{"formula": "amorphous phase of InGaZnO₄ (270 K/ps quench)", "case": "Zn atom (bonded to 4 O; 3.07 Å from the defect) at an O vacancy (charge +2; the missing O was bonded to 2 In and 2 Zn; nearest metals In at 2.2 Å, In at 2.4 Å, Zn at 2.7 Å, Zn at 2.9 Å and Zn at 3.1 Å)", "xc": "LAK on r²SCAN geometries", "remark": "such values missed their lab check; a learned potential made the glass", "QCC C_Q for Zn-67 [MHz]": 28.6}